Simulation summary

With HSEsol, we obtain for KNa3Ag2SbBi (Pm) a calculated band gap of 0.98 eV.